DFT results

Crystal; Space group; Functional; Result
MoCoGa; F-43m; r2SCAN; magnetic moment per atom 0.00 μB per atom
Sc4Ti3WN8; R-3m; PBEsol; volume 10.1 Å³ per atom
cubic CoAl3O6; Ia-3; r2SCAN; "elastic shear modulus 139 GPa; Young's modulus (Y) 351 GPa"
orthorhombic Ba2MoO5; Pna21; r2SCAN; enthalpy of formation -2.82 eV atom⁻¹